Simulation summary

InAl₄As₃Sb₂ (space group Imm2), (010) surface plane, 8.4 Å thick layer
functional: PBEsol+D3
theoretical direct gap E_g,dir: 1.154 eV

iron boride (Fe₄B₃) (space group C2/c), (001) surface plane, 11.1 Å thick layer
functional: DFT (LDA)
vacuum work function: 4.7 eV

strontium copper germanide (Sr₃Cu₂Ge₃) (space group Cmcm), (001) surface plane, 7.9 Å thick layer
functional: DFT-HSE06
vacuum work function: 3.5 eV

intermetallic YAuGa₆ (space group P4/mmm), substitutional Pt on the Au site (Pt_Au), 1/4 substitution
functional: DFT-r2SCAN
a: 4.418 angstrom
c: 7.748 angstrom
mean dopant-site bond length (CN = 8): 2.562 angstrom
relative change in volume per atom: -1.039 %

Ba2ZrSnO6 (space group Fm-3m), neutral Li interstitial, 40-atom cell, from the pure elements
functional: DFT-PBEsol
remark: doubtful: the cell isn't fully relaxed
E_form: 2.6 eV

cobalt hafnium fluoride (CoHfF₆) (space group Fm-3m), substitutional Fe on the Co site (Fe_Co), 1/4 substitution
functional: r²SCAN+rVV10
remark: doubtful: the run may have ended in a false, metastable or unconverged electronic or spin state
near-Fermi-level density of states (DOS, window half-width ≈ 0.4 eV): 0.411 states/eV per atom
spin polarization ratio near the Fermi energy: -100 %

cobalt manganese sulfide (CoMnS₃) (space group P2₁/m)
functional: PET-OMat-S (machine-learned potential)
Voigt–Reuss–Hill shear modulus: 45.06 GPa
Young's modulus E in the Hill approximation: 109.2 GPa
ν (Hill average): 0.212
isotropic aggregate V_P: 5.238 km/s
speed of sound (shear waves, polycrystal): 3.168 km/s
θ_D from elastic constants: 417.8 K

Co2PtNi3 (space group Amm2), (010) surface, 5.1 Å film
functional: DFT-PBEsol
vacuum work function: 4.8 eV

intermetallic TiBi₄ (space group C2/c), substitutional Zr on the Ti site (Zr_Ti), 1/6 substitution
functional: DFT-PBEsol
ΔE_sub: -0.1 eV

mercury zinc sulfide (HgZnS₂) (space group Pmc2₁), (010) surface plane, 20.7 Å thick layer
functional: vdW-DF-C09
E_vac − E_CBM: 4.6 eV

stannite Cu₂HgSnSe₄, substitutional Mo on the Cu site (Mo_Cu), 1/8 substitution
functional: DFT-PBEsol
ΔE_sub: 2.0 eV

Al2PAs (space group P-4m2), neutral As vacancy, 32-atom cell, from the pure elements
functional: DFT-PBEsol
E_form: 3.6 eV